First-principles data

ωB97M(2) with measured sublimation enthalpies run on reaction 5/3 AlH3(N(CH3)3)(g) + WBr5(g) → W(s) + 5/3 AlBr3(g) + 5/3 N(CH3)3(g) + 5/2 H2(g) (remark: the same calculation in ωB97M-V missed its lab check) finished: reaction enthalpy at 298 K = -4.33 eV